First-principles data

[rev-vdW-DF2] Ca3 Pb1 Se6 Sn2 (C2/m, monoclinic): energy relative to the composition-weighted average of CaPbSe2 and CaSnSe2 in their P4/mmm forms = 0.474 meV atom⁻¹